[HSE06+D3(BJ)] Pt2SSe3 (Cm), sheet, 1 layer: calculated band gap = 1.97 eV